First-principles data

Formula	Space group	Method	Calculated band gap [eV]
hexagonal BaCuSb	P63/mmc	HSE06 with spin-orbit coupling	0.17